Computed values

hybrid DFT (HSE06) predicts that trigonal Ac2O2S [P-3m1] has a calculated VBM–CBM gap of 4.1 eV.
r2SCAN+U gives Ba7Ru8O32 [P1] a calculated VBM–CBM gap of 0.0 eV.